Simulation summary

formula & case & method & remark & result \\
\hline
fluorinated monoclinic ZrO2(-111), with 18.0 F per nm² & etch step *ZrF5 + HF(g) → *ZrF5-F + H (on 1 O) (HF splitting its H-F bond), in-plane cell area of 1.33 nm² & r2SCAN+rVV10 & the surface is metastable, as it has a lower form; charges from the smooth valence density & total Bader charge of the atoms that came from the gas (at the transition state) 0.04 e \\
amorphous SiO2 with 1.4 free OH per nm² & etch step (*O)3SiF + HF(g) → (*O)2SiF2 + *OH (HF breaking the Si-O back bond), at the Si that starts bonded to F at 1.58, O at 1.62, O at 1.64 and O at 1.66 Å, whose 1.66 Å bond breaks, 1.45 nm² cell & r2SCAN+rVV10 & one patch of a glass that a learned potential made; one site of one small amorphous model; the surface is metastable, as it has a lower form; charges from the smooth valence density & total Bader charge of the atoms that came from the gas (at the transition state) -0.11 e; total Bader charge of the atoms that came from the gas (with the products adsorbed) -0.17 e \\
monolayer MoS2, with one top S in 16 missing & etch step Br2(g) → Br (held as an anion, near the surface but with no covalent bond to it) + Br (on 3 Mo) (Br2 breaking its Br-Br bond), 1.40 nm² cell & r2SCAN+rVV10 & charges from the smooth valence density & total Bader charge of the atoms that came from the gas (with the products adsorbed) -0.78 e \\
AlN(10-10) surface with one terminal Al-F bond per top-layer Al and one terminal N-H bond per top-layer N & etch step *NH + HF(g) → F (on 1 Al) + *NH-H (HF splitting its H-F bond), in-plane cell area of 0.93 nm² & r2SCAN+rVV10 & the product has a lower form; charges from the smooth valence density & total Bader charge of the atoms that came from the gas (with the products adsorbed) -0.31 e \\